{"formula": "NiZnAs", "sg": "F-43m", "xc": "LAK", "density of states within about 0.4 eV of the Fermi level [states/eV per atom]": 0.420}
{"formula": "GaIn6Se3Te4", "sg": "Cm", "case": "point defect Cl_Se (site 3 of 3), 1/9 substitution", "xc": "GGA-PBEsol", "density of states within about 0.4 eV of the Fermi level [states/eV per atom]": 0.430}